First-principles data

formula  system  functional  remark  net per-cycle Mo growth at 400 °C [atoms/nm²]
Mo(111) surface under thermal ALD of Mo with MoCl4, O2 and H2 supplied in turn  doses: 10 Pa for 2 s then 100 Pa for 10 s then 100 Pa for 10 s, with 5 s purges  a mean-field microkinetic model on RPBE//rev-vdW-DF2 (worse than guessing on published processes)  this model missed its lab check; saturation is unsure, as dense layers rebuild the surface; etching, with solid Mo4O11 favoured; that may be false, as this functional puts deposition too far uphill  -4.5